Calculated properties

Q: What does rigid-ion Morse (force field) give for monoclinic Ca₂ZnCoSi₄O₁₂ in C2, no. 5?
A: The cell volume per atom is 11.2 Å³/atom.

Task: estimate the DFT (PBEsol) result for the (11-20) surface of CdZnSe2 in P3m1 (8.3 Å film).
Answer: E_vac − E_CBM 4.07 eV